DFT results

Compound, Space group, Theory, Result
La3Pd4Cu4, #71, r²SCAN+D3(BJ)-ATM+SOC, electronic DOS in a window of about ±0.4 eV centered on the Fermi energy 0.428 states/eV per atom
ScCuS2, #166, DFT (r2SCAN), electron effective mass m* 0.75 m_e